Computed values

With r2SCAN meta-GGA, we obtain for the (110) surface of FeAl3 (space group P42/mnm) (no spin) (remark: may be polar) a surface formation energy of 2.03 J m-2.
Calculations on a (110) slab of In8Sn (space group No. 139) with r2SCAN meta-GGA yield a surface formation energy of 0.41 J m-2.
Calculations on a (110) slab of Fe5Sn2B (space group No. 140) with r2SCAN meta-GGA (remark: perhaps lowered by a distortion) yield a surface formation energy of 1.00 J m-2.
With r2SCAN meta-GGA, we obtain for a (0001) slab of Sc4In2O9 (space group No. 165) a surface formation energy of 1.42 J m-2.
With r2SCAN meta-GGA, we obtain for a (10-14) slab of MgIn2N2 (space group No. 166) a surface formation energy of 0.90 J m-2.
Calculations on a (001) slab of ZnGeAsP (space group No. 24) with r2SCAN meta-GGA (remark: may be polar) yield a surface formation energy of 1.00 J m-2.
Calculations on a (10-10) slab of LaMn2Ni3 (space group No. 191) with r2SCAN meta-GGA yield a surface formation energy of 1.52 J m-2.
With r2SCAN meta-GGA, we obtain for the (111) surface of Mn4RuGa5 (space group P4/mmm) a surface formation energy of 1.33 J m-2.
With r2SCAN meta-GGA, we obtain for a (111) slab of G-phase Sc6Ni16Ge7 a surface formation energy of 1.81 J m-2.
With DFT (PBEsol), we obtain for the (001) surface of Y2Ni4AlSi3 (space group P-4m2) (no spin) a surface formation energy of 2.09 J m-2.
With r2SCAN+rVV10, we obtain for a (331) slab of CaCd3Se4 (space group No. 215) (remark: may be polar) a surface formation energy of 0.60 J m-2.
Calculations on a (103) slab of RhPd2Be3 (space group No. 123) with r2SCAN meta-GGA yield a surface formation energy of 2.21 J m-2.
Calculations on a (001) slab of Ta6Mo (space group No. 12) with r2SCAN meta-GGA yield a surface formation energy of 2.83 J m-2.
With r2SCAN meta-GGA, we obtain for a (011) slab of Ho3Pd3Ga8 (space group No. 71) a surface formation energy of 1.35 J m-2.
With r2SCAN+rVV10, we obtain for a (110) slab of In2SbTe (space group No. 123) a surface formation energy of 0.42 J m-2.
With r2SCAN meta-GGA, we obtain for the (312) surface of Nb6RhPd (space group Pm-3) a surface formation energy of 2.57 J m-2.